Calculated properties

formula & space group & method & result \\
\hline
Na4Si5O12 & Ima2 & r²SCAN & electronic permittivity 2.26 \\
rhombohedral GeSe & - & r²SCAN & electronic permittivity 24.86 \\
Ti2SnO6 & C2/c & r²SCAN & electronic permittivity 5.45; lowest optical vibration at Γ 131 cm⁻¹; highest vibration at Γ, with the longitudinal shift 843 cm⁻¹ \\
K₂TiSi₃O₉ & P6₃/m, hexagonal & HSE06 & electronic permittivity 2.84; lowest optical vibration at Γ 82 cm⁻¹; highest vibration at Γ, with the longitudinal shift 1178 cm⁻¹ \\
SnF$_{2}$ & Ama2 & r²SCAN & electronic permittivity 3.15; lowest optical vibration at Γ -23 cm⁻¹; highest vibration at Γ, with the longitudinal shift 457 cm⁻¹ \\
BiOI & C2/m & r²SCAN & electronic permittivity 6.49 \\
Ba2SeCl2 & P-3m1 & r²SCAN & electronic permittivity 3.57 \\
AuOCl & P21/c & r²SCAN & electronic permittivity 6.68 \\